{"formula": "Sc3S4", "sg": "C2/m", "xc": "HSE06", "formation energy [eV per atom]": -2.17}
{"formula": "rhombohedral Ir₄P₄Te₃S", "sg": "R3, No. 146", "case": "+1.5% biaxial strain in the (0001) plane", "xc": "MGGAC", "theoretical energy gap [eV]": 1.49}
{"formula": "SrMg3Ag2", "sg": "P6/mmm", "xc": "r2SCAN", "product of resistivity and electron mean free path along the c direction [10⁻¹⁶ Ω m²]": 9.452}
{"formula": "monoclinic PtNi₅", "sg": "P2/m, No. 10", "xc": "optB86b-vdW", "DOS within ~0.4 eV of EF [states/eV per atom]": 1.566, "spin polarisation of the electronic states near the Fermi level [%]": -52.57, "highest spin moment of any atom [μB]": 0.649}
{"formula": "tetragonal LaZn₄Si₃", "sg": "P4/mmm, No. 123", "xc": "HSE06", "theoretical energy gap [eV]": 0.00}
{"formula": "tetragonal Hf₅Ru₃", "sg": "P4/mmm, No. 123", "xc": "PBEsol", "elastic constant C33 [GPa]": 260.6, "elastic constant C44 [GPa]": 85.10, "Voigt-Reuss-Hill Poisson ratio ν_VRH": 0.286, "longitudinal wave velocity of the polycrystalline aggregate [km/s]": 4.543, "transverse elastic wave velocity in the polycrystal [km/s]": 2.485, "Debye temperature derived from elastic moduli [K]": 317.3}
{"formula": "monoclinic Ge₆S₂Se₃Te", "sg": "C2/m, No. 12", "xc": "PBEsol", "volume per atom [Å^3/atom]": 21.7}
{"formula": "Bi2In2S5O", "sg": "P1", "case": "-2.25% biaxial strain in the (010) plane, other dimensions held", "xc": "r2SCAN", "theoretical smallest direct gap [eV]": 2.060}